First-principles data

r2SCAN predicts that an O atom (bonded to 2 Ga and 1 Zn; 3.44 Å from the defect) at interstitial H (charge +1; as a hydroxyl; nearest metals Ga at 2.3 Å, Ga at 2.5 Å, In at 3.2 Å, Ga at 3.4 Å and In at 3.5 Å) in amorphous InGaZnO₄ quenched at 270 K/ps (remark: not checked against measurements; a learned potential made the glass; includes a lasting rearrangement of the glass; without the cell's charged background, about 0.2 eV higher per unit of positive charge; with the core hole its sign may differ) has an initial-state O 1s core-level binding energy shift relative to the O average in the defect-free film of -0.16 eV and an O 1s binding energy shift in the initial-state approximation, relative to the same atom without the defect of 0.19 eV.

ωB97M-V//r2SCAN+rVV10 gives EtCOOH adsorbed on amorphous SiO2 with 2.1 OSiMe3 and 2.1 OH per nm² (associative (non-dissociative) adsorption at 0.69 nm⁻²) (remark: not checked against measurements; distant slab atoms move, so it may depend on the cell's size; one small patch, and a learned potential made the glass; the surface is metastable, as it has a lower form; at best metastable, as a reacted form is lower in r2SCAN+rVV10) an Ead (negative values indicate attraction to the surface) of -0.79 eV.